First-principles data

| crystal | symmetry | functional | result |
|---|---|---|---|
| NaBa3RhO6 | No. 167 | hybrid DFT (HSE06) | computed E_gap 1.3 eV |
| C18H16N4Pt | C2/c | r2SCAN+rVV10 | effective mass of electrons 6.10 m₀ |